According to harmonic transition-state theory on r²SCAN+rVV10//rev-vdW-DF2, H loss from cyclo[CH(CH2CH3)CH2CH2CH2CH2CH2]* to the surface, giving cyclo[C(CH2CH3)CH2CH2CH2CH2CH2]* + H*, on Ru(10-15) (remark: the same calculation in rev-vdW-DF2 missed its lab check on barriers) has a log10 of the forward rate constant in s⁻¹ at 200 °C of 7.3, a log10 of the forward rate constant in s⁻¹ at 300 °C of 8.2, a log10 of the forward rate constant in s⁻¹ at 400 °C of 8.9, a log10 of the reverse rate coefficient in s⁻¹ per surface site at 300 °C, for unit coverages of the reacting species of 4.9 and a log10 γ at 300 °C, γ = reaction probability per gas-surface collision of 0.0.
According to harmonic transition-state theory on r²SCAN+rVV10//rev-vdW-DF2, surface decomposition of CH2C(CH)N* to CHC(CH)N* + H* on the Si termination of CoSi2(111) (remark: the same calculation in rev-vdW-DF2 missed its lab check on barriers) has a log10 of the forward rate constant in s⁻¹ at 200 °C of 4.7, a log10 of the forward rate constant in s⁻¹ at 300 °C of 6.2, a log10 of the forward rate constant in s⁻¹ at 400 °C of 7.3 and a log10 of the reverse rate coefficient in s⁻¹ per surface site at 300 °C, for unit coverages of the reacting species of 8.7.
According to harmonic transition-state theory on rev-vdW-DF2, the reaction CH3OH* → CH2OH* + H* on Mo(111) (remark: this method missed its lab check on barriers) has a log10 of the forward rate constant in s⁻¹ at 200 °C of 5.3, a log10 of the forward rate constant in s⁻¹ at 300 °C of 6.5, a log10 of the forward rate constant in s⁻¹ at 400 °C of 7.4, a log10 of the reverse rate coefficient in s⁻¹ per surface site at 300 °C, for unit coverages of the reacting species of 3.3 and a log10 γ at 300 °C, γ = reaction probability per gas-surface collision of -1.8.
According to harmonic transition-state theory on r²SCAN+rVV10//rev-vdW-DF2, splitting of Rh(CO)3* into co-products Rh(CO)2* and CO* on the (111) face of rhodium (remark: the same calculation in rev-vdW-DF2 missed its lab check on barriers; the slab's lower magnetic state isn't used) has a log10 of the forward rate constant in s⁻¹ at 200 °C of 10.0, a log10 of the forward rate constant in s⁻¹ at 300 °C of 10.6, a log10 of the forward rate constant in s⁻¹ at 400 °C of 11.0 and a log10 of the reverse rate coefficient in s⁻¹ per surface site at 300 °C, for unit coverages of the reacting species of 8.8.
According to harmonic transition-state theory on optB88-vdW//rev-vdW-DF2, the surface step NH* + O* → OH* + N* over Al/Ni-terminated NiAl(110) (remark: the same calculation in rev-vdW-DF2 missed its lab check on barriers) has a log10 of the forward rate constant in s⁻¹ at 200 °C, per site at unit coverages of -3.6, a log10 of the forward rate constant in s⁻¹ at 300 °C, per site at unit coverages of -0.7, a log10 of the forward rate constant in s⁻¹ at 400 °C, per site at unit coverages of 1.4 and a log10 of the reverse rate coefficient in s⁻¹ per surface site at 300 °C, for unit coverages of the reacting species of 5.9.
At the harmonic transition-state theory on rev-vdW-DF2 level, the H-transfer step from adsorbed Ir(CH2CHCHCH2) to the Ir(111) surface, Ir(CH2CHCHCH2)* → Ir(CH2CHCCH2)* + H* (remark: this method missed its lab check on barriers) shows a log10 of the forward rate constant in s⁻¹ at 200 °C of 4.4, a log10 of the forward rate constant in s⁻¹ at 300 °C of 5.7, a log10 of the forward rate constant in s⁻¹ at 400 °C of 6.6 and a log10 of the reverse rate coefficient in s⁻¹ per surface site at 300 °C, for unit coverages of the reacting species of 6.7.
At the harmonic transition-state theory on optB88-vdW//rev-vdW-DF2 level, the reaction TaF* + H* → Ta* + HF* on N-terminated ε-TaN(10-11) (remark: the same calculation in rev-vdW-DF2 missed its lab check on barriers; freeing the products takes more than this barrier; a reactant or product has no intact minimum) shows a log10 of the forward rate constant in s⁻¹ at 200 °C, per site at unit coverages of -25.2, a log10 of the forward rate constant in s⁻¹ at 300 °C, per site at unit coverages of -18.4 and a log10 of the forward rate constant in s⁻¹ at 400 °C, per site at unit coverages of -13.6.